HfTe10Ti4 (P-3m1); r2SCAN+rVV10; elastic stiffness C11: 82.1 GPa; elastic stiffness C12: 18.0 GPa; elastic stiffness C13: 15.3 GPa; elastic stiffness C33: 35.1 GPa; elastic stiffness C44: 15.6 GPa; elastic stiffness C14: -5.4 GPa
Rb2Cu2ThTe4 (C2/m); r2SCAN+rVV10; elastic stiffness C44: 13.2 GPa; elastic stiffness C55: 16.6 GPa; elastic stiffness C66: 13.7 GPa; elastic stiffness C15: 0.4 GPa; elastic stiffness C25: -0.5 GPa; elastic stiffness C35: 3.3 GPa
AgBa3Cu (C2/m); r2SCAN+rVV10; elastic stiffness C44: 8.1 GPa; elastic stiffness C55: 8.3 GPa; elastic stiffness C66: 6.7 GPa; elastic stiffness C15: 3.5 GPa; elastic stiffness C25: -0.2 GPa; elastic stiffness C35: 4.9 GPa
AgAuS2 (C2/m); r2SCAN+rVV10; elastic stiffness C44: 32.2 GPa; elastic stiffness C55: 11.9 GPa; elastic stiffness C66: 5.4 GPa; elastic stiffness C15: -11.6 GPa; elastic stiffness C25: 6.1 GPa; elastic stiffness C35: 1.1 GPa
bismuth oxide (Bi2O3) (Pbcn); r2SCAN+rVV10 (remark: elastically unstable); elastic stiffness C11: 39.3 GPa; elastic stiffness C12: 31.1 GPa; elastic stiffness C13: 40.0 GPa; elastic stiffness C22: 102 GPa; elastic stiffness C23: 56.4 GPa; elastic stiffness C33: 98.3 GPa
CuPd2Te6 (P-31m); r2SCAN+rVV10; elastic stiffness C11: 122 GPa; elastic stiffness C12: 48.5 GPa; elastic stiffness C13: 47.1 GPa; elastic stiffness C33: 85.0 GPa; elastic stiffness C44: 19.9 GPa; elastic stiffness C15: 9.5 GPa
Ag5F8 (C2/m); r²SCAN; elastic stiffness C46: -0.9 GPa
BiSiTe3 (P-31m); r2SCAN+rVV10; elastic stiffness C11: 61.8 GPa; elastic stiffness C12: 21.1 GPa; elastic stiffness C13: 10.8 GPa; elastic stiffness C33: 25.2 GPa; elastic stiffness C44: 8.6 GPa; elastic stiffness C15: 5.1 GPa
Nb3O10U (Fddd); r2SCAN+U; elastic stiffness C11: 356 GPa; elastic stiffness C12: 120 GPa; elastic stiffness C13: 37.3 GPa; elastic stiffness C22: 308 GPa; elastic stiffness C23: 37.7 GPa; elastic stiffness C33: 352 GPa
Ga2MgSe3Te (P1); r2SCAN+rVV10; elastic stiffness C45: -0.7 GPa; elastic stiffness C46: -0.7 GPa; elastic stiffness C56: 1.1 GPa
Mg3SrZn (P21/m); r²SCAN (remark: elastically unstable); elastic stiffness C44: 5.1 GPa; elastic stiffness C55: 25.4 GPa; elastic stiffness C66: 0.3 GPa; elastic stiffness C15: -0.3 GPa; elastic stiffness C25: -4.1 GPa; elastic stiffness C35: 3.9 GPa
FeRh2Se4 (Cm); r²SCAN; elastic stiffness C46: -4.0 GPa
V5Ru3 (Cmmm); r²SCAN; elastic stiffness C11: 437 GPa; elastic stiffness C12: 139 GPa; elastic stiffness C13: 137 GPa; elastic stiffness C22: 388 GPa; elastic stiffness C23: 192 GPa; elastic stiffness C33: 376 GPa
Br6Hg3Se2Zr (P21/c); r2SCAN+rVV10; elastic stiffness C46: -4.0 GPa
CMn2ScSi2Y (Cm); r²SCAN; elastic stiffness C46: 5.1 GPa
BaGaN (C2/m); r²SCAN; elastic stiffness C11: 92.6 GPa; elastic stiffness C12: 26.5 GPa; elastic stiffness C13: 30.0 GPa; elastic stiffness C22: 84.9 GPa; elastic stiffness C23: 31.7 GPa; elastic stiffness C33: 74.2 GPa
Sb2F13 (P-1); r2SCAN+rVV10; elastic stiffness C24: -2.8 GPa; elastic stiffness C25: -1.8 GPa; elastic stiffness C26: 0.5 GPa; elastic stiffness C34: 5.5 GPa; elastic stiffness C35: -3.2 GPa; elastic stiffness C36: -3.0 GPa
Bi3Se2Te2 (C2/m); r2SCAN+rVV10; elastic stiffness C11: 44.7 GPa; elastic stiffness C12: 22.4 GPa; elastic stiffness C13: 20.7 GPa; elastic stiffness C22: 40.9 GPa; elastic stiffness C23: 25.9 GPa; elastic stiffness C33: 59.4 GPa
Ta3WRu2 (Imma); r²SCAN; elastic stiffness C11: 415 GPa; elastic stiffness C12: 197 GPa; elastic stiffness C13: 205 GPa; elastic stiffness C22: 409 GPa; elastic stiffness C23: 195 GPa; elastic stiffness C33: 413 GPa
Co2Nb3Si (Fd-3m); r²SCAN; elastic stiffness C11: 271 GPa; elastic stiffness C12: 169 GPa; elastic stiffness C44: 69.3 GPa
H6IrKRb2 (Fm-3m); r²SCAN; elastic stiffness C11: 50.5 GPa; elastic stiffness C12: 15.8 GPa; elastic stiffness C44: 17.0 GPa
MnIn2CrO6 (P1); r2SCAN+U; elastic stiffness C24: 17.1 GPa; elastic stiffness C25: -9.3 GPa; elastic stiffness C26: 0.1 GPa; elastic stiffness C34: 13.8 GPa; elastic stiffness C35: -5.7 GPa; elastic stiffness C36: 0.8 GPa
AlYZn11 (C2/m); r²SCAN; elastic stiffness C11: 144 GPa; elastic stiffness C12: 54.8 GPa; elastic stiffness C13: 60.1 GPa; elastic stiffness C22: 171 GPa; elastic stiffness C23: 65.8 GPa; elastic stiffness C33: 170 GPa
CaZn3Ga (I4mm); r²SCAN; elastic stiffness C11: 111 GPa; elastic stiffness C12: 24.4 GPa; elastic stiffness C13: 53.3 GPa; elastic stiffness C33: 100 GPa; elastic stiffness C44: 31.6 GPa; elastic stiffness C66: 26.1 GPa
AsBaFSe2 (P-1); r2SCAN+rVV10; elastic stiffness C24: 0.9 GPa; elastic stiffness C25: 2.1 GPa; elastic stiffness C26: 0.0 GPa; elastic stiffness C34: 0.5 GPa; elastic stiffness C35: 8.3 GPa; elastic stiffness C36: 0.1 GPa
LaAuAl4Si2 (R-3m); r²SCAN; elastic stiffness C11: 171 GPa; elastic stiffness C12: 56.9 GPa; elastic stiffness C13: 50.1 GPa; elastic stiffness C33: 163 GPa; elastic stiffness C44: 49.3 GPa; elastic stiffness C14: 13.7 GPa
ClH2O2Yb (P21/m); r2SCAN+rVV10; elastic stiffness C11: 120 GPa; elastic stiffness C12: 51.3 GPa; elastic stiffness C13: 20.6 GPa; elastic stiffness C22: 164 GPa; elastic stiffness C23: 41.5 GPa; elastic stiffness C33: 98.6 GPa
Ir5Mo3 (Amm2); r²SCAN; elastic stiffness C44: 193 GPa; elastic stiffness C55: 188 GPa; elastic stiffness C66: 189 GPa
C7H5Cl2FN2O3 (P-1); r2SCAN+rVV10; elastic stiffness C11: 25.5 GPa; elastic stiffness C12: 9.7 GPa; elastic stiffness C13: 8.2 GPa; elastic stiffness C22: 35.6 GPa; elastic stiffness C23: 7.7 GPa; elastic stiffness C33: 33.2 GPa
Cr2Se4Ti (Cm); r²SCAN; elastic stiffness C46: 0.3 GPa
H4Mg7O24P6 (P-1); r²SCAN; elastic stiffness C45: -2.7 GPa; elastic stiffness C46: -3.1 GPa; elastic stiffness C56: -1.9 GPa
Sr2ZnBiN (P21/m); r2SCAN+rVV10; elastic stiffness C44: 31.8 GPa; elastic stiffness C55: 24.1 GPa; elastic stiffness C66: 33.5 GPa; elastic stiffness C15: 5.5 GPa; elastic stiffness C25: 1.4 GPa; elastic stiffness C35: 3.4 GPa